DFT results

Within DFT (PBEsol), the Mg-Co-Ga compound Mg3Co4Ga [P4/mmm] (remark: without LO-TO splitting) is found to have a highest optical phonon frequency at Γ of 323 1/cm.